Calculated properties

We ran detailed balance with unit sticking on optB88-vdW//rev-vdW-DF2 on NH3 on Mo(321) (remark: the same calculation in rev-vdW-DF2 missed its lab check on binding energies) and found that its log10 of the desorption rate constant in s⁻¹ (200 °C) is 3.4, its log10 of the desorption rate constant in s⁻¹ (300 °C) is 5.4 and its log10 of the desorption rate constant in s⁻¹ (400 °C) is 6.7.